Compound	Symmetry	System	Method	Total energy per atom referenced to zero strain [meV per atom]	⟨σ$_∥$⟩ (tension positive) [GPa]
zinc-blende ZnSe	F-43m	+2% biaxial strain in the (111) plane	DFT (PBE)	6.348	2.208